Calculated properties

Within r2SCAN+rVV10, SiSbAsO$_{7}$ in #173 is found to have a hole effective mass (harmonic mean over directions) of 2.542 m_0.

Within DFT-LDA, NaH in Fm-3m (+1.2% uniaxial strain along [001]) (remark: doubtful) is found to have a hole effective mass (harmonic mean over directions) of 1.364 m_0.

Within WC, Ruddlesden–Popper Ti$_{3}$La$_{2}$Na$_{2}$O$_{10}$ (under 8 GPa) (remark: doubtful) is found to have a hole effective mass (harmonic mean over directions) of 1.429 m_0.

Within GGA-PBE, Ga$_{4}$P$_{2}$AsSb in #82 (+0.8% (110) biaxial strain) is found to have a hole effective mass (harmonic mean over directions) of 0.132 m_0.

Within LDA (VWN)+SOC, In$_{2}$YN$_{3}$ in #164 (remark: doubtful) is found to have a hole effective mass (harmonic mean over directions) of 0.655 m_0.

Within DFT-LDA, GeHf2O6 in C222 (remark: doubtful) is found to have a hole effective mass (harmonic mean over directions) of 2.679 m_0.

TaLi$_{5}$Se$_{5}$ in #12 was studied in LAK (remark: doubtful), where its hole effective mass (harmonic mean over directions) equals 0.764 m_0.

Al$_{3}$As$_{2}$Sb in #119 was studied in r²SCAN, where its hole effective mass (harmonic mean over directions) equals 0.245 m_0.

Within DFT-LDA, Al$_{2}$GaInSb$_{4}$ in #8 is found to have a hole effective mass (harmonic mean over directions) of 0.108 m_0, a G$_{VRH}$ of 29.84 GPa, a VRH Young's modulus of 75.48 GPa, a ν (Hill average) of 0.265 and a calculated Vickers hardness (empirical relation) of 4.505 GPa.

PbTiSr$_{2}$O$_{6}$ in #87 was studied in GGA-PBEsol (remark: doubtful), where its hole effective mass (harmonic mean over directions) equals 2.513 m_0.

Within GGA-PBE, PZT 50/50 (Pb$_{2}$ZrTiO$_{6}$) in #14 is found to have a hole effective mass (harmonic mean over directions) of 0.586 m_0.

Within PBEsol+D3, CSiO$_{4}$ in #109 (ε_[110] = -1.2%, uniaxial) is found to have a hole effective mass (harmonic mean over directions) of 1.832 m_0.

Al$_{2}$GaYN$_{4}$ in #156 was studied in DFT-LDA, where its hole effective mass (harmonic mean over directions) equals 0.792 m_0.

Within WC, ordered Hf$_{0.5}$Ti$_{0.5}$O$_{2}$ in #14 (shear strain of +4.5% between the [001] and [010] directions) is found to have a hole effective mass (harmonic mean over directions) of 2.607 m_0, a ΔE vs. the undeformed cell of 13.38 meV atom⁻¹ and a tangential stress of 8.396 GPa.

Within LAK, Zr$_{2}$SrBaO$_{6}$ in #25 (remark: doubtful) is found to have a hole effective mass (harmonic mean over directions) of 1.620 m_0.

ordered Hf$_{0.75}$Zr$_{0.25}$O$_{2}$ in #25 (ε_[001] = -1%, uniaxial) was studied in GGA-PBEsol (remark: doubtful), where its hole effective mass (harmonic mean over directions) equals 2.357 m_0.

Within GFN1-xTB (tight binding), ordered W$_{0.75}$Mo$_{0.25}$Se$_{2}$ in #44 (-1% (001) biaxial strain) is found to have a hole effective mass (harmonic mean over directions) of 0.700 m_0, a ΔE vs. the undeformed cell of 1.587 meV atom⁻¹ and an avg. in-plane stress (+ = tension) of -1.373 GPa.

Ga$_{2}$ScBP$_{4}$ in #6 (under 4 GPa) was studied in GGA-PBE, where its hole effective mass (harmonic mean over directions) equals 0.640 m_0.

Within rev-vdW-DF2, Sn$_{3}$MgO$_{4}$ in #99 (under 1.5 GPa) is found to have a hole effective mass (harmonic mean over directions) of 1.080 m_0.

ordered Cd$_{0.25}$Zn$_{0.75}$S in #156 was studied in mBJ, where its hole effective mass (harmonic mean over directions) equals 0.855 m_0.

Within GGA-PBE, AlGa$_{2}$P$_{3}$ in #186 is found to have a hole effective mass (harmonic mean over directions) of 0.289 m_0.

Within PBEsol+U, TiZrBa$_{2}$O$_{6}$ in #99 (-1.2% (001) biaxial strain) (remark: doubtful) is found to have a hole effective mass (harmonic mean over directions) of 1.287 m_0.

Within revPBE, NbTaLi$_{2}$O$_{6}$ in #5 (ε_[010] = +1.5%, uniaxial) is found to have a hole effective mass (harmonic mean over directions) of 1.584 m_0.

RuTiO$_{3}$ in #161 (under 2.5 GPa) was studied in r²SCAN, where its hole effective mass (harmonic mean over directions) equals 1.037 m_0.

Within GGA-PBE, GaAl$_{5}$As$_{4}$Sb$_{2}$ in #1 (+1% (100) biaxial strain) (remark: doubtful) is found to have a hole effective mass (harmonic mean over directions) of 0.161 m_0.

ordered In$_{0.375}$Sc$_{0.625}$N in #156 was studied in GGA-PBEsol, where its hole effective mass (harmonic mean over directions) equals 0.251 m_0.

YbNaSe$_{2}$ in #166 was studied in mBJ+SOC (remark: 4f levels left out), where its hole effective mass (harmonic mean over directions) equals 0.521 m_0.

Within optB88-vdW, scheelite-type silver pertechnetate (ε_[001] = +1%, uniaxial) (remark: doubtful) is found to have a hole effective mass (harmonic mean over directions) of 1.986 m_0.

SnMgS2 in P4mm was studied in DFT-LDA, where its hole effective mass (harmonic mean over directions) equals 0.709 m_0.

SnZnCdO$_{4}$ in #26 (under 8 GPa) was studied in GGA-PBE (remark: doubtful), where its hole effective mass (harmonic mean over directions) equals 3.402 m_0.

Within GGA-PBE, Bi2GaInS6 in P-6m2 (remark: doubtful: the gap is so narrow that the bands may be inverted) is found to have a hole effective mass (harmonic mean over directions) of 0.763 m_0.

ordered W$_{0.25}$Mo$_{0.75}$S$_{2}$ in #25 (-1.2% (010) biaxial strain) was studied in GFN1-xTB (tight binding) (remark: doubtful: it relaxed to a cell whose proportions differ from the given one's by over 8%), where its hole effective mass (harmonic mean over directions) equals 1.033 m_0, its ΔE vs. the undeformed cell equals 3.228 meV atom⁻¹ and its avg. in-plane stress (+ = tension) equals -2.499 GPa.